PdNi₅Se₈ (I4̄m2), neutral V_Ni center (4-fold site), 28-atom supercell
functional: DFT-HSE06
density of states N(E) averaged over approximately E_F ± 0.4 eV: 0.381 states/eV per atom

Ti₅Ge₃ (P6₃/mcm), Sc_Ge center, 1-in-12 replacement
functional: DFT-r2SCAN
density of states N(E) averaged over approximately E_F ± 0.4 eV: 0.770 states/eV per atom

Y2ScGa2 (P4/mbm), Gd substituting for Y, 1 in 12
functional: DFT-HSE06
density of states N(E) averaged over approximately E_F ± 0.4 eV: 0.664 states/eV per atom
spin polarization near the Fermi level: -2.13 %
net spin magnetic moment per cell: 7.202 μB
largest atomic spin magnetic moment: 7.208 μB

2H-TaS₂, Sn_S center, x_Sn = 25%
functional: optPBE-vdW
density of states N(E) averaged over approximately E_F ± 0.4 eV: 0.532 states/eV per atom

Hf₃ZrSe₃Te₅ (P3m1)
functional: r2SCAN+D3(BJ)
density of states N(E) averaged over approximately E_F ± 0.4 eV: 0.159 states/eV per atom

Sr2Cu2CoO2S2 (I4/mmm), Ni substituting for Cu, 1 in 8
functional: vdW-DF2
density of states N(E) averaged over approximately E_F ± 0.4 eV: 0.477 states/eV per atom
spin polarization near the Fermi level: -58.28 %
net spin magnetic moment per cell: 6.03 μB
largest atomic spin magnetic moment: 1.105 μB

RuPt₂NiAl₄ (I4/mmm), Au_Ni center, 1-in-4 replacement
functional: DFT-r2SCAN
density of states N(E) averaged over approximately E_F ± 0.4 eV: 0.315 states/eV per atom

TaIrSi (P21/m)
functional: r2SCAN+SOC
density of states N(E) averaged over approximately E_F ± 0.4 eV: 0.352 states/eV per atom